Calculated properties

* FeSi2 (Cmce), iridium at the silicon position (IrSi) (site 2 of 2), 1 in every 16 substituted: BEEF-vdW net spin moment of the cell 0.999 μB, largest spin moment on one atom 0.567 μB
* LiNbO3-type LiTaO3, gallium at the tantalum position (GaTa), Ga doping level: 12.5%: r2SCAN meta-GGA net spin moment of the cell 2 μB, largest spin moment on one atom 0.561 μB